Computed values

* Hf2NbVN2 (Pm): DFT-r2SCAN mean distance from the Nb site to its 3 nearest neighbours 2.182 Å